InGaZnO4 (amorphous, quench rate = 270 K/ps), Ga atom (bonded to 4 O at 1.81 to 1.86 Å), pristine, quenched model 8 | r²SCAN (remark: such values missed their lab check; a learned potential made the glass) | quadrupole coupling C_Q of ⁷¹Ga -13.2 MHz | field-gradient asymmetry η 0.78